Computed values

HfO2(001) (monoclinic, aminated, 3.8 bridging NH2 + 3.8 bridging OH per nm²), surface N atom (bonded to 2 H and 2 Hf, and to Hf of the adsorbate; level with the adsorbate-free surface's top heavy atom) beside intact adsorbed Hf(NMe2)4, coverage 0.95 × 10¹⁴ cm⁻² by r2SCAN on r2SCAN+rVV10 geometries (remark: the surface is metastable, as it has a lower form; at best metastable, as a reacted form is lower) -> N Bader charge (ground state) -1.47 e, net Bader charge of the core-ionized nitrogen atom, core-hole charge included -1.38 e
bare β-Si3N4(0001), surface N atom (bonded to 2 Si, and to Al of the adsorbate; 0.3 Å below the adsorbate-free surface's top heavy atom) beside intact adsorbed AlMe2(OiPr), coverage 0.67 per nm² by r2SCAN on r2SCAN+rVV10 geometries (remark: the surface is metastable, as it has a lower form; at best metastable, as a reacted form is lower) -> N Bader charge (ground state) -2.30 e, net Bader charge of the core-ionized nitrogen atom, core-hole charge included -1.70 e
ruthenium (0001) bearing a complete H adlayer in the fcc positions, N atom (bonded to 2 C and Si) of intact adsorbed SiH3(NMe2), coverage 0.99 × 10¹⁴ cm⁻² by r2SCAN on r2SCAN+rVV10 geometries -> N Bader charge (ground state) -1.47 e, net Bader charge of the core-ionized nitrogen atom, core-hole charge included -1.32 e, adsorbate Bader electron gain in the core-hole state (overstates charge transfer) 0.58
bare, unpassivated (100) TiN, N atom (bonded to H and 2 C, and to Ti of the surface) of intact adsorbed HNEtMe, coverage 0.86 × 10¹⁴ cm⁻² by r2SCAN on r2SCAN+rVV10 geometries -> N Bader charge (ground state) -1.18 e
α-cristobalite SiO2(101) surface with 4.9 single silanol groups per nm², N atom (in C9H17N2O3Ti; bonded to 2 C and Ti; one of 2 alike) of the adsorbed product of the step O-Ti(C5H5)(NMe2)2* + O3 → O-Ti(NMe2)2(C5H5O3)* (earlier: TiCp(NMe2)3 binds at O-H and loses NMe2 as HNMe2), coverage 0.61 × 10¹⁴ cm⁻² by r2SCAN on r2SCAN+rVV10 geometries (remark: the product may have lower forms) -> N Bader charge (ground state) -1.26 e, net Bader charge of the core-ionized nitrogen atom, core-hole charge included -1.18 e, adsorbate Bader electron gain in the core-hole state (overstates charge transfer) 0.13, initial-state ΔBE(N 1s) range across like atoms (max − min) 0.08 eV
alpha-GaN, beryllium–arsenic defect pair (Be_{Ga}–As_{N}), net charge +1 e by r2SCAN meta-GGA -> average net Bader charge of 3 nitrogen atoms at a distance of 4.2 Å from the defect centre -1.60 e, Bader atomic charge at a single N site (distance to defect centre: 4.4 Å) -1.58 e, Bader atomic charge at a single N site (distance to defect centre: 5.2 Å) -1.59 e
additional N atom in a-Ti35Si22N43, in one cell, at the highest saddle of the easiest endless path, with nearby atoms Si 1.74, Ti 2.12, Ti 2.19, Ti 2.26, Ti 2.46 Å away by r2SCAN meta-GGA (remark: a learned potential made the glass) -> Bader charge on N -1.89 e, approximate partial volume of N 2.5 Å3, maximum host-atom displacement d_max (found for nitrogen) 0.62 Å
rhombohedral perovskite AlLaO3, vacancy–nitrogen defect pair (Vac_{Al}–N_{O}), charge +2, atom: N with 2 O at 1.28 Å and 3 La at 2.75 to 3.12 Å, part of the defect by r2SCAN meta-GGA -> net Bader charge on N in the ground state 0.53 e
additional N atom in a-Mo2C, single cell, most stable site, Mo neighbors at 2.06, 2.10, 2.11, 2.13, 2.13, 2.24 Å by r2SCAN meta-GGA (remark: a learned potential made the glass) -> Bader charge on N -1.51 e, approximate partial volume of N 5.1 Å3, maximum host-atom displacement d_max (found for molybdenum) 0.23 Å
wurtzite AlN, hafnium–germanium defect pair (Hf_{Al}–Ge_{Al}), net charge 0 e by r2SCAN meta-GGA -> Bader atomic charge at a single N site (distance to defect centre: 2.0 Å) -2.17 e, Bader atomic charge at a single N site (distance to defect centre: 2.2 Å) -2.20 e, Bader atomic charge at a single N site (distance to defect centre: 2.5 Å) -2.22 e, Bader atomic charge at a single N site (distance to defect centre: 2.6 Å) -2.23 e, average net Bader charge of 2 aluminum atoms at a distance of 2.8 Å from the defect centre 2.41 e, Bader atomic charge at a single Al site (distance to defect centre: 2.9 Å) 2.41 e
h-BN (space group P63/mmc), Al on B's site next to C on B's site, at the measured lattice, charge +1, atom: N with 1 C at 1.33 Å, 1 B at 1.46 Å and 1 Al at 1.80 Å, 1.3 Å from the defect by r2SCAN meta-GGA -> net Bader charge on N in the ground state -1.85 e, change in N Bader charge relative to the perfect crystal 0.37 e
AlTa2C (space group P63/mmc, No. 194), nitrogen interstitial migration, highest saddle on the three-dimensional diffusion path, nearest neighbours of N: 6 Ta, host C displaced from lattice positions by r2SCAN meta-GGA -> Bader charge on N -1.77 e, QTAIM atomic basin volume of N 9.6 Å3
uncovered (110) face of molybdenum, N atom (in C10H24N3W; bonded to C and W, and to 2 Mo of the surface) of reacted W(NtBu)2(NMe2)2 (split into C10H24N3W (on Mo) and C2H6N (on Mo)), coverage 0.65 × 10¹⁴ cm⁻² by r2SCAN on r2SCAN+rVV10 geometries (remark: other products may be lower) -> N Bader charge (ground state) -1.31 e, net Bader charge of the core-ionized nitrogen atom, core-hole charge included -1.21 e, adsorbate Bader electron gain in the core-hole state (overstates charge transfer) 0.80
bare Ag(111), N atom (in H3N2; bonded to H and N, and to 2 Ag of the surface) of the adsorbed product of the step N2H4 → NHNH2* + H* (N2H4 dissociates at a bond to H), coverage 0.87 per nm² by r2SCAN on r2SCAN+rVV10 geometries (remark: the product may have lower forms) -> N Bader charge (ground state) -0.78 e, net Bader charge of the core-ionized nitrogen atom, core-hole charge included -0.84 e, adsorbate Bader electron gain in the core-hole state (overstates charge transfer) 0.55
zincblende ZnSe, vacancy–nitrogen defect pair (Vac_{Se}–N_{Se}), charge +1, atom: N with 4 Zn at 1.91 to 1.99 Å, part of the defect by r2SCAN meta-GGA -> net Bader charge on N in the ground state -1.44 e
Si(110), with one H on each top Si atom, N atom (in F2HN, which has no bond to the surface; bonded to H and 2 F; donating an H bond to F) of reacted NF3 (split into F2HN (with H from the slab, with no bond to the surface) and F (on Si)), coverage 0.80 per nm² by r2SCAN on r2SCAN+rVV10 geometries (remark: other products may be lower) -> N Bader charge (ground state) 0.23 e